NbSi4Ti (No. 22) by DFT-PBE -> density of states within about 0.2 eV of the Fermi energy 0.254 states/eV per atom